DFT results

We ran r²SCAN on the neutral Al vacancy in Al3 O7 P1 (space group R3m) (33-atom cell) and found that its total spin moment ms of the cell is 3 Bohr magnetons and its maximum spin magnetic moment on a single atom is 0.628 Bohr magnetons. We ran r²SCAN on a neutral V-on-Cr antisite (site 3 of 3) in V3Cr5 (space group Cmmm) (32-atom cell) and found that its average outward breathing displacement of the defect's nearest neighbours is 0.023 angstrom and its maximum change in position of a host atom is 0.026 angstrom.